First-principles data

## 3C-silicon carbide in F-43m, No. 216, (V_C + N_C) complex, 3C polytype, charge 0, spin 1/2, about Cs symmetry, nucleus: C with 4 Si at 1.87 to 1.90 Å, 1.87 Å from the atom with the most spin, mean of 2 alike
DFT-HSE06 results
isotropic ¹³C hyperfine coupling a: 27.3 MHz
axial ¹³C hyperfine coupling b (A∥ = a + 2b): 5.59 MHz
net spin on the atom (in its Voronoi cell): 0.057 electrons
net s spin on the atom (in its PAW sphere): 0.005 electrons
net p spin on the atom (in its PAW sphere): 0.028 electrons